First-principles data

crystal; case; theory; remark; bond length W-H [Å]; shortest bond length W-W [Å]; longest bond length W-W [Å]
clean W(110); "surface W atom (bonded to H and 10 W; level with the adsorbate-free surface's top heavy atom; one of 2 alike) beside reacted Hf(NMe2)4 (split into C8H23HfN4 (on W) and H (on W)), coverage = 0.88/nm2"; r2SCAN+rVV10; other products may be lower; 1.90; 2.68; 3.16